Computed values

hydroxylated monoclinic HfO2(-111), with 2.3 terminal OH and 2.3 bridging OH per nm², surface Hf atom (bonded to 6 O, and to N of the adsorbate; 1.5 Å below the adsorbate-free surface's top heavy atom) beside intact adsorbed SiMe3(NHSiMe3), coverage 0.76 per nm² / PBEsol ΔSCF on r²SCAN+rVV10 geometries (remark: its lab check passed, but had no case like this; less sure for a transition metal in a compound) / EB(Hf 4f7/2) − EB(substrate Hf 4f7/2): 0.12 eV